Simulation summary

According to r²SCAN, a Ga atom (bonded to 4 O; 3.22 Å from the defect) at interstitial H (charge -1; as H on metal; nearest metals Zn at 1.8 Å, In at 2.0 Å, Ga at 2.8 Å, Ga at 3.1 Å and In at 3.2 Å) in non-crystalline InGaZnO4 (remark: not checked against measurements; a learned potential made the glass; usually not the lowest form at this charge; without the cell's charged background, about 0.2 eV higher per unit of positive charge; with the core hole its sign may differ) has an initial-state Ga 1s binding-energy shift (relative to its element's mean in the defect-free film) of -0.12 eV and an initial-state Ga 1s binding-energy shift (relative to the same atom without the defect) of 0.30 eV.
According to r²SCAN, a Ga atom (bonded to 4 O; 3.80 Å from the defect) at an O vacancy (charge +2; the missing O was bonded to 4 Ga; nearest metals Ga at 2.1 Å, Ga at 2.2 Å, Ga at 2.3 Å, Ga at 2.4 Å and Ga at 3.3 Å) in non-crystalline Ga2O3 (remark: not checked against measurements; a learned potential made the glass; without the cell's charged background, about 0.2 eV higher per unit of positive charge; with the core hole its sign may differ) has an initial-state Ga 1s binding-energy shift (relative to its element's mean in the defect-free film) of -0.20 eV and an initial-state Ga 1s binding-energy shift (relative to the same atom without the defect) of 0.07 eV.